Calculations on Si2CN4 (Aea2) with r2SCAN+rVV10 yield a ΔH_f of -0.8 eV/atom. With r²SCAN, we obtain for CdCa4Si7 (P-6m2) a ΔH_f of -0.4 eV/atom. Calculations on Sb2S5 (P21/c) with r2SCAN+rVV10 yield a ΔH_f of -0.2 eV/atom. Calculations on SbAsTe2Se (P3m1) with r2SCAN+rVV10 yield a ΔH_f of -0.1 eV/atom. Calculations on TlPbCo2GeO8P (P21) with r2SCAN+U yield a ΔH_f of -1.8 eV/atom. With r2SCAN+rVV10, we obtain for PdSrH4 (C2/c) a ΔH_f of -0.5 eV/atom. Calculations on VCuCsO4 (Pna21) with r2SCAN+U yield a ΔH_f of -1.9 eV/atom. With r²SCAN, we obtain for Tc2Zr13 (I4/m) a ΔH_f of -0.1 eV/atom. With r2SCAN+U, we obtain for RhVO4 (P21212) (no spin) a ΔH_f of -1.7 eV/atom. With r²SCAN, we obtain for Bi5In2O12 (C2/m) a ΔH_f of -1.3 eV/atom. With r²SCAN, we obtain for Hf5CN4 (I4/m) a ΔH_f of -1.8 eV/atom. With r2SCAN+rVV10, we obtain for Sn3Ir4LaSb9 (R3) a ΔH_f of -0.5 eV/atom. With r²SCAN, we obtain for Fe4Ba3Li2As6 (Immm) a ΔH_f of -0.8 eV/atom. Calculations on IrSbS (Pca21) with r2SCAN+rVV10 yield a ΔH_f of -0.6 eV/atom. Calculations on BiNd2Li3Te2O12 (I41/acd) with r²SCAN yield a ΔH_f of -2.2 eV/atom. Calculations on Mg2SeS (R-3m) with r2SCAN+rVV10 yield a ΔH_f of -1.6 eV/atom. Calculations on AlTc3Mo2W (P4/mmm) with GGA-PBEsol yield a ΔH_f of -0.1 eV/atom. Calculations on Ni3Ge (I4/mmm) with r²SCAN yield a ΔH_f of -0.2 eV/atom. Measurements on Ni3Ge (Pm-3m) find a formation enthalpy of -117 kJ/mol. Calculations on ReTa5Cs6OCl2F32 (P1) with r2SCAN+rVV10 yield a ΔH_f of -3.3 eV/atom. With r²SCAN, we obtain for Hg3CuPd5 (P-31m) a ΔH_f of -0.2 eV/atom. Calculations on Ga2CdSiN4 (R-3) with r²SCAN yield a ΔH_f of -0.4 eV/atom. Calculations on Sn3RuTc2Pa3 (P-62m) with r²SCAN yield a ΔH_f of -0.4 eV/atom. With r²SCAN, we obtain for CsZnTh2SbTe4 (I4/mcm) a ΔH_f of -1.1 eV/atom. With r²SCAN, we obtain for CdTi3C2 (R3m) a ΔH_f of -0.8 eV/atom.